Calculated properties

We ran DFT-PBEsol on a Ni atom occupying a Fe lattice site (Ni_Fe) in tetragonal Zr₅Fe₂Pd [I4/mcm] (1 in every 8 substituted) and found that its density of states within about 0.4 eV of the Fermi level is 1.016 states/eV per atom.
When the neutral N interstitial (Nᵢ) in tetragonal TiVGe [I4/mmm] (supercell of 30 atoms) is calculated with DFT-HSE06, the density of states within about 0.4 eV of the Fermi level is 0.356 states/eV per atom.